1. Ca3 Cu4 Ni4 (I-43m): r2SCAN meta-GGA absorption of a small sphere in water (400 to 700 nm) 22 μm²/μm³, absorption of a small sphere in water (700 to 1350 nm) 4.3 μm²/μm³
2. Cr1 Ge1 Se3 (R-3): r2SCAN+rVV10 hole mass (in the ab plane) 2.0 m_e, hole mass (along c) 3.8 m_e
3. Ca1 Ga1 Ir2 Y1 (Imm2): r2SCAN meta-GGA formation energy -0.79 eV per atom
4. Ba3CaRhO6 (R-3c): r2SCAN meta-GGA quadrupole coupling size (O) 5.93 MHz, highest NQR line (O) 1.78 MHz
5. F9 Mo1 Sn3 (Cc): r2SCAN+U elastic constant (C46) 0.6 GPa
6. O8 S2 Sn1 (C2/m): r2SCAN+rVV10 nearest neighbours (S–O) 1.42 Å, nearest neighbours (Sn–O) 2.04 Å
7. Bi1 Nb4 Se8 (Imm2): r2SCAN meta-GGA resistivity times mean free path along worst axis 154 ×10⁻¹⁶ Ω m², spin polarisation of current 32 %
8. WMoNiP3 (C2/m): r2SCAN meta-GGA colour CIELAB (L*) 77, colour CIELAB (a*) -1, colour CIELAB (b*) 4, colour CIELAB (C*) 4